Formula	Case	Functional	Shortest bond from adsorbate O to surface W [Å]
O3 adsorbed on bare W(110)	coverage 0.88 per nm², reacted: split into 3 × O (on W), 2 O-O bonds opened	vdW-DF2	2.08